Simulation summary

Si2GeN4 (space group P21/m, No. 11), +2% [010] uniaxial strain, lateral dimensions fixed | PBE | hole eff. mass (directional harmonic avg.) 1.059 m₀
Bi4S3Te3, 2D form, uniaxial strain of +1% in the sheet plane, transverse to the shortest primitive vector | PBEsol (remark: doubtful) | hole eff. mass (directional harmonic avg.) 0.698 m₀
In3Al3PAs5 (space group P3m1) | PBE | hole eff. mass (directional harmonic avg.) 0.134 m₀
GaInS2 (space group P-3m1, No. 164) | PBE+D3(BJ) | hole eff. mass (directional harmonic avg.) 0.351 m₀
Zr2FeRbO6 (space group Amm2, No. 38) | r2SCAN (remark: not the ground state) | hole eff. mass (directional harmonic avg.) 1.846 m₀ | maximum atom-resolved spin moment 3.670 μ_B
Pb2ZrHfO6 (space group P4mm), on the lattice of Pb2ZrTiO6 | PBE | hole eff. mass (directional harmonic avg.) 0.531 m₀
ZnPb2I6 (space group P3m1, No. 156) | LDA | hole eff. mass (directional harmonic avg.) 0.496 m₀
Hf2CaBaO6 (space group P4/mmm, No. 123) | r2SCAN (remark: doubtful) | hole eff. mass (directional harmonic avg.) 1.221 m₀
Li4Cl3Br (space group C2/m), +1.2% biaxial strain in the (010) plane | PBEsol (remark: doubtful) | hole eff. mass (directional harmonic avg.) 0.990 m₀
GeSi2O6 (space group C222), +0.8% biaxial strain in the (010) plane | PBEsol+D3(BJ) (remark: doubtful) | hole eff. mass (directional harmonic avg.) 2.712 m₀
YScO3 (space group R3c, No. 161), ε_[0001] = -1.5%, uniaxial | PBEsol | hole eff. mass (directional harmonic avg.) 1.405 m₀ | energy difference ΔE with respect to the unstrained lattice 1.402 meV/atom | uniaxial stress (tension positive) -2.211 GPa
Zn2SSe (space group P3m1, No. 156), ε_[0001] = +0.5%, uniaxial | PBEsol | hole eff. mass (directional harmonic avg.) 0.335 m₀ | energy difference ΔE with respect to the unstrained lattice 0.149 meV/atom | uniaxial stress (tension positive) 0.568 GPa
InAlO3, sheet | PBEsol (remark: doubtful) | hole eff. mass (directional harmonic avg.) 5.123 m₀
In2BeP2S (space group P-6m2, No. 187) | revTPSS (remark: doubtful: the gap is so narrow that the bands may be inverted) | hole eff. mass (directional harmonic avg.) 0.357 m₀
Sn2CaSrO6 (space group P4/mmm, No. 123) | PW91 (remark: doubtful) | hole eff. mass (directional harmonic avg.) 1.042 m₀
GaAl3O6 (space group R3) | PBEsol | hole eff. mass (directional harmonic avg.) 1.748 m₀
PbGeTi2O6 (space group P4/mmm, No. 123) | PBEsol | hole eff. mass (directional harmonic avg.) 0.418 m₀
Zn2Cl3Br (space group P-6m2, No. 187) | PBE (remark: doubtful) | hole eff. mass (directional harmonic avg.) 2.609 m₀
Ga4Se3S (space group P3m1) | LDA | hole eff. mass (directional harmonic avg.) 0.256 m₀
Al2YLaO6 (space group I-42m, No. 121), -1.5% equibiaxial strain in (001), other strain components zero | AM05 (remark: doubtful) | hole eff. mass (directional harmonic avg.) 1.270 m₀
moschelite (HgI) | vdW-DF-cx | hole eff. mass (directional harmonic avg.) 0.558 m₀
rutile GeO2 (space group P42/mnm) | PBE | hole eff. mass (directional harmonic avg.) 1.299 m₀
LaScO3 (space group C2/c, No. 15) | PBEsol | hole eff. mass (directional harmonic avg.) 0.853 m₀
AlSc2YN4 (space group P2, No. 3) | PBE | hole eff. mass (directional harmonic avg.) 0.859 m₀ | energy difference ΔE with respect to the I4/mmm ordered configuration -14.27 meV/atom
Mg3SSe2 (space group P3m1, No. 156) | GLLB-SC | hole eff. mass (directional harmonic avg.) 0.718 m₀
AuRbSe (space group Cmcm, No. 63), +1.6% isotropic strain within the (100) plane | r2SCAN | hole eff. mass (directional harmonic avg.) 0.817 m₀
PbGe3S2Se2 (space group Imm2) | GLLB-SC | hole eff. mass (directional harmonic avg.) 0.133 m₀
SnTiPb2O6 (space group Pmm2, No. 25), strained +3.6% in shear between [010] and [001] | r2SCAN (remark: doubtful) | hole eff. mass (directional harmonic avg.) 0.672 m₀
Ga3AlAsP3 (space group R3m, No. 160) | LDA | hole eff. mass (directional harmonic avg.) 0.205 m₀
tetragonal YOCl (space group P4/nmm) | PBEsol | hole eff. mass (directional harmonic avg.) 0.930 m₀
B2PN (space group P-4m2, No. 115), -2.4% equibiaxial strain in (001), other strain components zero | GFN1-xTB (tight binding) | hole eff. mass (directional harmonic avg.) 0.388 m₀ | energy difference ΔE with respect to the unstrained lattice 18.95 meV/atom | average in-plane stress (σ_xx + σ_yy)/2 (tensile > 0) -15.05 GPa
ZrSiO4 (space group P-6m2), on the lattice of GeSiO4 | PBEsol | hole eff. mass (directional harmonic avg.) 1.885 m₀